Simulation summary

With HSE06, we obtain for Cd₂PbRb₂Se₄ [C2/m, No. 12] a volume of 31.9 Å³ per atom. Calculations on substitutional Cd on the Au site (Cd_Au) in AuNa₃O₂ [P4₂/mnm, No. 136] (1 in 8) with HSE06 yield a lattice constant a of 9.757 Å, a lattice constant c of 4.577 Å, a mean distance from the doped site to its 2 nearest neighbours of 2.081 Å and a change in volume per atom of 1.067 %. With r²SCAN, we obtain for neutral antisite Zr on the Ti sublattice (Zr_Ti) (site 3 of 3) in ordered Zr₀.₅Ti₀.₅N [P4mm, No. 99] (48-atom cell) a density of states within about 0.4 eV of the Fermi level of 0.384 states/eV per atom. Calculations on the (010) surface of TiCoNi4Al4 [Cm] (4.1 Å film) with r²SCAN yield a surface energy of 1.91 J/m². With B3LYP, we obtain for a neutral Ti self-interstitial (Tiᵢ) in SnTiBa₂O₆ [Fm3̄m, No. 225] (40-atom cell) (remark: doubtful) a calculated widest gap near the Fermi level of 1.730 eV. With LDA, we obtain for FeMnV₆Zr [Cm, No. 8] a density of states within about 0.4 eV of the Fermi level of 1.052 states/eV per atom. Calculations on the (010) surface of Mo₆W₃Nb [P2₁/m, No. 11] (8.9 Å film) with r²SCAN yield a work function of 4.65 eV. Calculations on CoFe₇ [I4/mmm, No. 139] with MS0 yield a density of states within about 0.2 eV of the Fermi level of 0.782 states/eV per atom, a spin polarisation near the Fermi level of 1.99 % and a largest spin moment on one atom of 2.582 μB. Calculations on Pb₄MgSe₅ [C2/m, No. 12] with HSE06 yield a mean distance from Pb to its 6 nearest neighbours of 3.077 Å. With BEEF-vdW, we obtain for Ti3SiO [Cmcm] a density of states within about 0.2 eV of the Fermi level of 0.454 states/eV per atom. With TM, we obtain for Nb4MoW3B4 [Cm] (remark: doubtful: it includes the strain energy of another functional's geometry) an energy of mixing from NbMoB and NbWB in the Cmcm structure of -0.820 meV/atom. With TM, we obtain for a 2D sheet of CoTeI [C2/m, No. 12] (1 layer) (remark: doubtful: it includes the strain energy of another functional's geometry) a formation energy of -0.26 eV per atom. With PBEsol, we obtain for Co₂La₆N [C2/m, No. 12] a lattice constant a of 14.80 Å, a lattice constant b of 3.860 Å, a lattice constant c of 8.964 Å, a density of 6.477 g/cm³, a mean distance to the nearest neighbour of 2.517 Å and a β of the conventional cell of 104.9 °. Calculations on La4Co2ZnCd2 [Pm] with r²SCAN yield a density of 7.154 g/cm³, a mean distance to the nearest neighbour of 2.774 Å, a lattice constant a of 7.548 Å, a lattice constant b of 3.856 Å, a lattice constant c of 8.142 Å and a β of the conventional cell of 109.3 °. With r²SCAN, we obtain for substitutional Ti on the Ga site (Ti_Ga) (site 2 of 2) in beta-Ga₂Se₃ (1 in 12) a net spin moment of the cell of 1 μB and a largest spin moment on one atom of 0.820 μB. Calculations on a neutral Zr vacancy (V_Zr) in ZrHf₂S₄Te₂ [P3m1, No. 156] (36-atom cell) with HSE06+D3(BJ) yield a density of states within about 0.4 eV of the Fermi level of 0.115 states/eV per atom. Calculations on Al₂Cu₅ [R3̄m, No. 166] with EAM (force field) yield a volume of 12.6 Å³ per atom. Calculations on Pt₃MgO₆ [Cmmm, No. 65] with optB88-vdW yield a calculated widest gap near the Fermi level of 0.328 eV and a calculated gap between filled and empty levels of 0.328 eV. Calculations on In₂AgMnSe₂S₂ [Fmm2, No. 42] with PBEsol yield a mean distance from S to its 4 nearest neighbours of 2.491 Å. Calculations on substitutional Ca on the Cd site (Ca_Cd) in chalcopyrite CdGeP₂ [I4̄2d, No. 122] (1 in 8) with SevenNet-l3i5 (machine-learned potential) yield a substitution energy of -1.27 eV. Calculations on the (110) surface of In₂AuPd [P4/mmm, No. 123] (7.0 Å film) with HSE12 (remark: doubtful) yield a work function of 4.51 eV. Calculations on a neutral Gd vacancy (V_Gd) in GdCsS₂ [P6₃/mmc, No. 194] (32-atom cell) with B3PW91 (remark: doubtful: the k-mesh, or the interpolation on it, may be too coarse) yield a calculated widest gap near the Fermi level of 1.941 eV. With PBEsol, we obtain for the (101) surface of Co₂LaAs₂ [I4/mmm, No. 139] (7.5 Å film) a net magnetic moment of 0.00 μB per atom. With HISS, we obtain for the (100) surface of Ni₃GeSe₄ [I4̄2m, No. 121] (13.4 Å film) a calculated band gap of 0.00 eV.